Simulation summary

1. α-cristobalite SiO2(101) slab with single (Q3) silanols at a coverage of 4.9 nm⁻², C atom (in a molecule with no bond to the surface; bonded to 3 H and C; one of 3 alike) of intact adsorbed Sb(OEt)3, coverage 0.61 per nm²: r2SCAN ΔSCF on r2SCAN+rVV10 geometries (remark: not checked against measurements) initial-state part of the C 1s shift (relative to C bonded to 3 H and C in gaseous Sb(OEt)3) 0.56 eV
2. adsorbate-free Ru(0001), C atom (in C14H18Ru; bonded to 3 C and Ru) of reacted Ru(EtCp)2 (rearranged), coverage 0.99 per nm²: r2SCAN ΔSCF on r2SCAN+rVV10 geometries (remark: not checked against measurements; other products may be lower) initial-state part of the C 1s shift (relative to C bonded to 3 C and Ru in gaseous Ru(EtCp)2, after adding the adsorbate-free surface's work function) 1.76 eV
3. hydroxylated α-Al2O3 (0001) facet with bridge-bonded OH at a surface concentration of 15.3/nm², C atom (in C13H17HfO; bonded to 3 H and C; C-C 1.50 Å) of the adsorbed product of the step O-H* + Hf(MeCp)2Me(OMe) → O-Hf(MeCp)2(OMe)* + CH4, coverage 0.73 per nm²: r2SCAN ΔSCF on r2SCAN+rVV10 geometries (remark: not checked against measurements; the product may have lower forms) initial-state part of the C 1s shift (relative to C bonded to 3 H and C in gaseous Hf(MeCp)2Me(OMe)) -0.45 eV